| formula | symmetry | case | functional | remark | result |
|---|---|---|---|---|---|
| bare α-Al₂O₃ (0001) substrate | - | surface O atom (bonded to 2 Al, and to Si of the adsorbate; 0.2 Å above the adsorbate-free surface's top heavy atom) beside intact adsorbed trisilylamine, 0.73 nm⁻² coverage | r²SCAN on r²SCAN+rVV10 geometries | at best metastable, as a reacted form is lower | Bader effective charge of oxygen in the ground state -1.67 e; Bader charge on O in the core-hole state, including the charge of the hole -0.97 e |
| ordered Hf₀.₅Zr₀.₅O₂ | #7 | O-O pair (Oᵢ–Oᵢ), polar orthorhombic phase, Hf and Zr in alternate (001) planes, charge 0, on the O site with 2 Zr at 2.04 to 2.16 Å and 1 Hf at 2.13 Å, atom: O with 1 O at 1.46 Å, 2 Zr at 2.10 to 2.14 Å and 1 Hf at 2.66 Å, part of the defect | r²SCAN | - | ground-state partial charge on oxygen from Bader analysis -0.71 e |
| β-Ga₂O₃ | - | Ga-N pair (Gaᵢ–N_O), charge state 0, at the O site coordinated by 3 Ga at 1.84–1.94 Å | r²SCAN | - | average Bader charge of 2 O atoms 3.1 Å from the defect center -1.30 e; Bader partial charge q on one gallium atom lying 3.2 Å from the defect center 1.33 e; Bader partial charge q on one oxygen atom lying 3.5 Å from the defect center -1.29 e; average Bader charge of 2 O atoms 3.8 Å from the defect center -1.30 e; average Bader charge of 2 O atoms 4.1 Å from the defect center -1.29 e; Bader partial charge q on one oxygen atom lying 4.7 Å from the defect center -1.29 e |
| quartz (SiO₂) | #154 | Pb-on-Si substitution (Pb_Si), defect charge of 0 | r²SCAN | - | average Bader charge of 4 O atoms 2.0 Å from the defect center -1.33 e; average Bader charge of 2 Si atoms 3.2 Å from the defect center 3.22 e; average Bader charge of 2 Si atoms 3.3 Å from the defect center 3.21 e; Bader partial charge q on one oxygen atom lying 3.4 Å from the defect center -1.62 e; average Bader charge of 5 O atoms 3.5 Å from the defect center -1.62 e; Bader partial charge q on one oxygen atom lying 4.0 Å from the defect center -1.61 e |
| InGaZnO₄ (amorphous, 6.9 surface OH per nm²) | - | O atom (bonded to C; accepting an H bond from O) of intact adsorbed CO2, 0.86 nm⁻² coverage | r²SCAN on r²SCAN+rVV10 geometries | one small patch, and a learned potential made the glass; the surface is metastable, as it has a lower form; at best metastable, as a reacted form is lower; a bond of the surface opens | Bader effective charge of oxygen in the ground state -1.21 e; Bader charge on O in the core-hole state, including the charge of the hole -0.68 e; adsorbate Bader electron gain in the core-hole state (overstates charge transfer) 0.33 |
| amorphous HfO2 between Pt(111) electrodes | - | O atom (bonded to 4 Hf at 2.07 to 2.37 Å; 3.1 Å into the amorphous HfO2 from the electrode's outer plane) in a stack | r²SCAN | one small model of the interface; the stack has a lower, rebuilt form | Bader atomic charge QB(O) in the electronic ground state -1.37 e; electron gain on the core-hole atom in bands within about 1 eV of the Fermi level 0.00 |
| hydroxylated bixbyite In₂O₃(111) substrate with 3.4 × 10¹⁴ bridging OH groups/cm² | - | surface O atom (bonded to H and 3 In; 0.3 Å below the surface's top heavy atom; one of 3 alike) | r²SCAN on r²SCAN+rVV10 geometries | - | Bader effective charge of oxygen in the ground state -1.32 e; Bader charge on O in the core-hole state, including the charge of the hole -0.86 e |
| (0001) face of wurtzite-structure ZnO after hydroxylation, carrying 5.6 OH bridges per nm² | - | surface O atom (bonded to 3 Zn, and to Zn of the adsorbate; level with the adsorbate-free surface's top heavy atom) beside the adsorbed product of the step O-ZnEt* + O3 → O-Zn(CH2CH2-OOOH)* (earlier: ZnEt2 binds at O-H and loses Et as C2H6), 0.92 nm⁻² coverage | r²SCAN on r²SCAN+rVV10 geometries | the slab has an unscreened polarization field; the product may have lower forms | Bader effective charge of oxygen in the ground state -1.25 e; Bader charge on O in the core-hole state, including the charge of the hole -0.80 e |
| Ru(0001)-(2×2) with 0.25 ML of O in hcp sites | - | surface O atom (bonded to 3 Ru, and to Ta of the adsorbate; 0.1 Å above the adsorbate-free surface's top heavy atom) beside intact adsorbed TaF5, 0.99 nm⁻² coverage | r²SCAN on r²SCAN+rVV10 geometries | - | Bader effective charge of oxygen in the ground state -1.09 e; Bader charge on O in the core-hole state, including the charge of the hole -0.75 e |
| single O atom inserted into amorphous Ta₂N | - | top of the lowest-barrier long-range migration path in one cell, tantalum neighbors at 1.92, 1.97 and 2.03 Å | r²SCAN | a learned potential made the glass | O net atomic charge (Bader partitioning) -1.27 e; rough estimate of the partial volume of oxygen 11.5 Å³; maximum host-atom displacement (Ta atom) 0.47 Å |
| hydroxylated monoclinic ZrO₂ (001) facet with 7.5 μ-OH groups per nm² | - | surface O atom (bonded to H and 2 Zr, and to Mo of the adsorbate; 0.1 Å above the adsorbate-free surface's top heavy atom) beside the adsorbed product of the step O-H* + MoO2Cl2 → O-MoO2Cl* + HCl, 0.93 nm⁻² coverage | r²SCAN on r²SCAN+rVV10 geometries | the product may have lower forms | Bader effective charge of oxygen in the ground state -1.36 e; Bader charge on O in the core-hole state, including the charge of the hole -0.87 e |
| single O atom inserted into amorphous W₂N | - | in one simulation cell, at the energetically most favorable site, 2.05, 2.10, 2.11 and 2.17 Å from neighboring W atoms | r²SCAN | a learned potential made the glass | O net atomic charge (Bader partitioning) -1.22 e; rough estimate of the partial volume of oxygen 1.3 Å³; maximum host-atom displacement (N atom) 1.20 Å |
| HfO₂ (amorphous, 6.7 surface OH per nm²) | - | surface O atom (bonded to 2 H and Hf; donating an H bond to F; 0.4 Å above the adsorbate-free surface's top heavy atom) beside intact adsorbed MoF6, 0.84 nm⁻² coverage | r²SCAN on r²SCAN+rVV10 geometries | one small patch, and a learned potential made the glass; partly dissociated, with a bond stretched by over 18%; a bond of the surface opens | Bader effective charge of oxygen in the ground state -1.31 e; Bader charge on O in the core-hole state, including the charge of the hole -0.95 e |
| adsorbate-free Rh(111) | - | O atom (in C4H10AlO; bonded to C and Al, and to Rh of the surface) of reacted AlMe2(OiPr) (split into C4H10AlO (on Rh) and CH3 (on Rh)), 1.01 nm⁻² coverage | r²SCAN on r²SCAN+rVV10 geometries | other products may be lower | Bader effective charge of oxygen in the ground state -1.30 e; Bader charge on O in the core-hole state, including the charge of the hole -0.80 e; adsorbate Bader electron gain in the core-hole state (overstates charge transfer) 0.52 |
| Si₀.₅Ge₀.₅(100) slab with one Si-bound OH and one Ge-bound H per dimer, alternating between the two sides of the row | - | O atom (bonded to Mo; one of 2 alike) of intact adsorbed MoO2Cl2, 0.82 nm⁻² coverage | r²SCAN on r²SCAN+rVV10 geometries | one random arrangement of the alloy; at best metastable, as a reacted form is lower | Bader effective charge of oxygen in the ground state -0.73 e; peak-to-peak variation of the initial-state oxygen 1s shift among like atoms 0.11 eV |
| rutile SnO2 | P42/mnm | Nb on Sn's site next to Zn on Sn's site, charge -1, atom: O with 1 Nb at 1.87 Å, 1 Sn at 2.05 Å and 1 Zn at 2.32 Å, 1.9 Å from the defect | r²SCAN | - | ground-state partial charge on oxygen from Bader analysis -1.18 e; O Bader charge variation ΔQ with respect to the perfect lattice 0.11 e |